Computed values

formula & symmetry & case & theory & density of states within about 0.2 eV of the Fermi energy [states/eV per atom] \\
\hline
Ca2CuO3 & Immm & +1.5% uniaxial strain along [001], other dimensions held & mBEEF & 0.119 \\